[r2SCAN with semicore states] amorphous In-Ga-Zn-O (In:Ga:Zn = 1:1:2), O atom (bonded to 1 Ga and 3 Zn at 1.90 to 2.08 Å), no defects, quench #2 (remark: such values missed their lab check; a learned potential made the glass): NQCC C_Q for ¹⁷O = -1.38 MHz
[HSE06 on r2SCAN geometries] amorphous In-Ga-Zn oxide (In:Ga:Zn = 3:2:1), O atom (bonded to 2 In, 1 Ga and 1 Zn; 2.70 Å from the defect) at an O vacancy holding two H (charge +2; as one H on metal and a hydroxyl; the missing O was bonded to 2 In and 1 Zn; nearest metals In at 1.9 Å, Zn at 2.3 Å, In at 2.6 Å, Ga at 2.9 Å and Ga at 3.3 Å) (remark: such values missed their lab check; a learned potential made the glass): NQCC C_Q for ¹⁷O = -3.78 MHz
[DFT-r2SCAN] In-Ga-O in the amorphous phase (In:Ga at. ratio 1:1), O atom (bonded to 2 In and 1 Ga; 2.92 Å from the defect) at interstitial H (charge -1; as H on metal; nearest metals In at 1.8 Å, Ga at 2.3 Å, Ga at 2.9 Å, In at 3.0 Å and Ga at 3.2 Å) (remark: such values missed their lab check; a learned potential made the glass; usually not the lowest form at this charge): NQCC C_Q for ¹⁷O = 4.87 MHz, EFG asymmetry parameter η = 0.89
[LAK on r2SCAN geometries] amorphous form of InGaZnO4, O atom (bonded to 3 In and 1 Ga; 3.04 Å from the defect) at interstitial H (charge +1; as a hydroxyl; nearest metals Ga at 2.4 Å, In at 2.5 Å, In at 2.7 Å, In at 2.9 Å and In at 3.0 Å) (remark: such values missed their lab check; a learned potential made the glass): NQCC C_Q for ¹⁷O = 3.38 MHz
[HSE06 on r2SCAN geometries] amorphous In-Ga-Zn-O (In:Ga:Zn = 4:1:1), O atom (bonded to 3 In and 1 Ga at 1.99 to 2.24 Å), no defects, quench #4 (remark: such values missed their lab check; a learned potential made the glass): NQCC C_Q for ¹⁷O = 3.06 MHz
[LAK on r2SCAN geometries] amorphous In-Ga-Zn-O (In:Ga:Zn = 1:1:4), O atom (of a hydroxyl; neighbours Zn at 2.02 Å (which has 4 O), Zn at 2.09 Å (4 O), In at 2.27 Å (5 O); H at 0.982 Å; 0.98 Å from the defect) at an O vacancy holding two H (charge +2; as one H on metal and a hydroxyl; the missing O was bonded to 1 In and 3 Zn; nearest metals Zn at 1.9 Å, Zn at 2.0 Å, Zn at 2.4 Å, In at 2.6 Å and Ga at 3.1 Å) (remark: such values missed their lab check; a learned potential made the glass): NQCC C_Q for ¹⁷O = -5.73 MHz, EFG asymmetry parameter η = 0.06
[DFT-r2SCAN] amorphous In-Zn oxide (In:Zn = 1:3), O atom (bonded to 1 In and 3 Zn; to 4 Zn without the defect; 2.44 Å from the defect) at interstitial H (charge -1; as H on metal; nearest metals Zn at 1.6 Å, Zn at 1.8 Å, Zn at 1.8 Å, Zn at 2.5 Å and Zn at 3.3 Å) (remark: such values missed their lab check; a learned potential made the glass; usually not the lowest form at this charge): NQCC C_Q for ¹⁷O = 4.49 MHz, EFG asymmetry parameter η = 0.12
[LAK on r2SCAN geometries] amorphous In-Ga-Zn-O (In:Ga:Zn = 1:3:2), O atom (bonded to 1 In and 3 Zn; 3.55 Å from the defect) at an O vacancy holding two H (charge +2; as one H on metal and a hydroxyl; the missing O was bonded to 2 In and 1 Ga; nearest metals Ga at 1.9 Å, In at 2.1 Å, In at 2.2 Å, Ga at 3.2 Å and Ga at 3.2 Å) (remark: such values missed their lab check; a learned potential made the glass): NQCC C_Q for ¹⁷O = -3.25 MHz
[LAK on r2SCAN geometries] amorphous form of Ga2O3, O atom (bonded to 3 Ga; 3.97 Å from the defect) at interstitial H (charge -1; as H on metal; nearest metals Ga at 1.6 Å, Ga at 2.1 Å, Ga at 2.8 Å, Ga at 2.8 Å and Ga at 3.5 Å) (remark: such values missed their lab check; a learned potential made the glass; usually not the lowest form at this charge): NQCC C_Q for ¹⁷O = 6.29 MHz
[HSE06 on r2SCAN geometries] amorphous In-Ga-Zn oxide (In:Ga:Zn = 1:3:6), O atom (bonded to 1 Ga and 2 Zn; 3.14 Å from the defect) at an O vacancy (charge +2; the missing O was bonded to 1 Ga and 3 Zn; nearest metals Ga at 2.1 Å, Zn at 2.4 Å, Zn at 2.4 Å, Zn at 2.6 Å and Zn at 2.9 Å) (remark: such values missed their lab check; a learned potential made the glass; includes a lasting rearrangement of the glass): NQCC C_Q for ¹⁷O = 5.10 MHz
[DFT-r2SCAN] amorphous In-Ga-Zn-O (In:Ga:Zn = 2:1:1), O atom (bonded to 1 In, 1 Ga and 2 Zn; 3.46 Å from the defect) at interstitial H (charge +1; as a hydroxyl; nearest metals Zn at 2.5 Å, Ga at 2.5 Å, In at 2.6 Å, Ga at 2.7 Å and In at 2.8 Å) (remark: such values missed their lab check; a learned potential made the glass): NQCC C_Q for ¹⁷O = 3.08 MHz, EFG asymmetry parameter η = 0.74
[DFT-r2SCAN] amorphous form of In2O3, O atom (bonded to 4 In at 2.12 to 2.22 Å) (the higher in coupling of 2 such), no defects, quench #3 (remark: such values missed their lab check; a learned potential made the glass): NQCC C_Q for ¹⁷O = 2.01 MHz, EFG asymmetry parameter η = 0.69
[LAK on r2SCAN geometries] amorphous In-Ga-Zn-O (In:Ga:Zn = 1:2:1), O atom (bonded to 1 In and 2 Ga; to 2 In and 2 Ga without the defect; 2.34 Å from the defect) at interstitial H (charge -1; as a hydroxyl; nearest metals Ga at 2.3 Å, Zn at 2.3 Å, In at 2.6 Å, Ga at 2.8 Å and Ga at 3.0 Å) (remark: such values missed their lab check; a learned potential made the glass; it may ionize in a larger cell; metals trap two of the electrons, and in HSE06 such forms are almost never as stable as charge +1): NQCC C_Q for ¹⁷O = 4.66 MHz
[DFT-r2SCAN] amorphous In-Ga-Zn-O (In:Ga:Zn = 2:1:3), O atom (bonded to 4 In; 3.79 Å from the defect) at an O vacancy holding one H (charge +1; as H on metal; the missing O was bonded to 2 In and 1 Zn; nearest metals Zn at 1.8 Å, In at 2.0 Å, In at 2.3 Å, In at 3.3 Å and Zn at 3.5 Å) (remark: such values missed their lab check; a learned potential made the glass): NQCC C_Q for ¹⁷O = -1.55 MHz, EFG asymmetry parameter η = 0.79
[HSE06 on r2SCAN geometries] amorphous In-Ga-Zn oxide (In:Ga:Zn = 5:1:3), O atom (bonded to 2 In and 1 Ga; 3.26 Å from the defect) at interstitial H (charge +1; as a hydroxyl; nearest metals Zn at 2.4 Å, In at 2.6 Å, Ga at 2.6 Å, In at 2.8 Å and In at 3.1 Å) (remark: such values missed their lab check; a learned potential made the glass): NQCC C_Q for ¹⁷O = 4.53 MHz
[DFT-r2SCAN] amorphous In-Zn oxide (In:Zn = 1:5), O atom (bonded to 4 Zn; 3.55 Å from the defect) at interstitial H (charge -1; as H on metal; nearest metals Zn at 1.6 Å, In at 2.1 Å, Zn at 2.6 Å, Zn at 3.2 Å and Zn at 3.2 Å) (remark: such values missed their lab check; a learned potential made the glass; usually not the lowest form at this charge): NQCC C_Q for ¹⁷O = -2.65 MHz, EFG asymmetry parameter η = 0.46